DFT results

Calculations on W6Cu7 in R-3m with HSE06 yield a computed band gap of 0.00 eV. With HSE06, we obtain for NaBiCl₆ in R3̄m, #166 a density of 2.683 g/cm³, a mean distance to the nearest neighbour of 2.656 Å, a lattice constant a of 7.028 Å, a lattice constant c of 19.30 Å and a mean distance from the Na site to its 12 nearest neighbours of 3.936 Å. Calculations on ZrNb5Ir2 in P-4m2 with N12 yield a formation energy of -0.43 eV/atom. Calculations on Ga2Al2NAs3 in P-4m2 (+1.5% biaxial strain in the (001) plane) with PET-MAD-S 1.6 (machine-learned potential) yield a volume of 19.8 Å³/atom. With HSE06, we obtain for In₄AgAl₃ in P4/mmm, #123 (remark: without LO-TO splitting) a highest zone-center phonon frequency of 209 cm-1. Calculations on TiCu₇ in P6̄m2, #187 with r2SCAN yield a density of 8.423 g/cm³, a mean distance to the nearest neighbour of 2.551 Å, a lattice constant a of 5.146 Å, a lattice constant c of 4.235 Å and a mean distance from the Ti site to its 12 nearest neighbours of 2.588 Å. With PET-OMat-S (machine-learned potential), we obtain for MgGeS₂ in P4/mmm, #123 an elastic constant C44 of 34.64 GPa, a Poisson's ratio (Hill average) of 0.232, a longitudinal speed of sound in a polycrystal of 6.031 km/s, a transverse speed of sound in a polycrystal of 3.561 km/s and an elastic Debye temperature of 439.9 K. With r2SCAN+rVV10, we obtain for Ca₂PdGa₃Al₄ in P4̄m2, #115 a formation energy of -0.50 eV/atom. Calculations on Zr2Nb2Ge3 in C2/m (+0.75% biaxial strain in the (001) plane) with r2SCAN yield a density of states within about 0.2 eV of the Fermi level of 0.408 states/eV per atom, an energy relative to the unstrained cell of 1.494 meV/atom and a mean in-plane stress, positive in tension of 1.716 GPa. Calculations on FeNiB₂ in Amm2, #38 with r2SCAN+rVV10 yield a density of states within about 0.2 eV of the Fermi level of 0.266 states/eV per atom, a mean Fermi velocity of 4.600 10⁵ m/s, a spin polarisation near the Fermi level of 16.31 % and a largest spin moment on one atom of 1.550 μB. With r2SCAN, we obtain for SrScAg₂Ga₂ in P3̄m1, #164 (+2.25% axial strain along [0001] at fixed cross-section) a mean distance to the nearest neighbour of 2.835 Å, a shortest distance from Sr to its first shell of neighbours of 3.533 Å and a longest distance from Sr to its first shell of neighbours of 3.802 Å. With PBEsol, we obtain for Rh4NiCu5 in P3m1 a lattice constant a of 2.607 Å, a lattice constant c of 21.01 Å, a density of 10.59 g/cm³, a mean distance to the nearest neighbour of 2.549 Å, a shortest distance from Rh to its first shell of neighbours of 2.537 Å and a longest distance from Rh to its first shell of neighbours of 2.655 Å.